CdSeMoO6, isolated sheet by HSE06@PBE -> ionization potential 9.67 eV
rhombohedral ordered Sn0.3Ge0.4Si0.3 [R3m] by PET-OMat-S (machine-learned potential) (remark: without LO-TO splitting) -> top optical phonon 361 cm⁻¹
HfGeSiO6 [P2] by HSE06@PBE -> computed smallest direct gap 6.369 eV
monoclinic InGaAl2N4 [Cm] by PBE -> computed smallest direct gap 1.575 eV
trigonal Nb2Pb4C3Ge3 [P3m1] by r2SCAN -> volume 22.3 Å³ per atom
In2GaAlO6 [Cm] by SevenNet-0+D3(BJ) (machine-learned potential) -> volume 11.9 Å³ per atom
Ta3Sn [Pm-3n] by PBEsol -> density of states within about 0.2 eV of the Fermi level 1.129 states/eV per atom
Al2RuFeO6 [R3] by MACE-MPA-0 (machine-learned potential) -> volume 9.8 Å³ per atom
Ge2PBr, isolated sheet by MACE-MPA-0 (machine-learned potential) (remark: without LO-TO splitting) -> top optical phonon 355 cm⁻¹
TaWCN [Cm], +1.5% uniaxial strain along [010] by PBEsol -> density of states at the Fermi level 0.096 states/eV per atom, energy relative to the unstrained cell 4.256 meV/atom, uniaxial stress, positive in tension 8.630 GPa
gamma-CuBr [F-43m], started as I-4m2 by GW (G0W0 from PBEsol) -> computed band gap 1.27 eV [measured: band gap 3.08 eV (direct)]
MoReS4 [P-6m2] by rev-vdW-DF2 -> volume 17.7 Å³ per atom